Simulation summary

| Crystal | Space group | Case | Method | Remark | Result | observed |
|---|---|---|---|---|---|---|
| NbIr | P21/m | (001) surface, 9.8 Å film | DFT-HSE06 | - | mean density of states in a window of roughly ±0.2 eV centred on EF 0.585 states/eV per atom | - |
| Hf2NbPd9 | P4/mmm | Mo_Hf defect, substitution level 1/4 | DFT-r2SCAN | - | substitution energy E_sub 3.12 eV | - |
| Ga4P2SbAs | Pm | - | DFT-r2SCAN | - | longitudinal wave velocity of the polycrystalline aggregate 5.263 km/s; vt (polycrystal) 3.096 km/s; Debye temperature from elastic wave velocities 360.2 K | - |
| ordered Cd0.8Zn0.2S0.8Se0.2 | Imm2 | (010) facet, 4.1 Å thin film | DFT-r2SCAN | - | surface formation energy 0.37 J m-2 | - |
| ordered CdAl0.25Ga0.75AsS | R3m | - | DFT-PBEsol | - | Hill shear modulus 29.14 GPa; isotropic Young's modulus in the Voigt–Reuss–Hill (VRH) scheme 76.09 GPa; elastic modulus C11 108.6 GPa; elastic modulus C12 43.17 GPa; elastic modulus C13 39.52 GPa; elastic modulus C33 125.9 GPa | - |
| Ti2Fe3Sb2 | R3m | - | DFT-PBEsol | - | formation energy per atom -0.46 eV atom⁻¹ | - |
| akimotoite (MgSiO3) | R-3 | Sn_Si defect, substitution level 1/14 | DD-RSH-CAM | - | calculated largest energy gap near the Fermi level 9.629 eV; calculated energy of the lowest unoccupied state relative to the highest occupied state 9.629 eV | undoped MgSiO3 (enstatite, Pbca): band gap 8.8 eV (300 K, normal-incidence specular reflectance) |
| AgIn | P6/mmm | Ag_In^0 defect (site 1 of 2), 36-atom cell, In-rich growth conditions | r2SCAN+D3(BJ)-ATM | - | formation energy 0.45 eV | - |
| Nb2MoZn | P4/mmm | Hf_Nb defect, substitution level 1/16 | DFT-HSE06 | doubtful: it includes the strain energy of another functional's geometry | substitution energy E_sub -0.22 eV | - |
| UCdO4 | Cmmm | (010) facet, 3.5 Å thin film | DFT-PBEsol | - | calculated bandgap energy 2.12 eV | - |
| SrPb2O2Cl2 | C2/m | V_Sr^0 defect, 28-site supercell, all Δμ = 0 relative to the elemental phases | rVV10 | - | formation energy 7.92 eV | - |
| SrReO3 | C2/m | (100) facet, 12.3 Å thin film | DFT-PBEsol | - | VBM depth below vacuum 3.23 eV | - |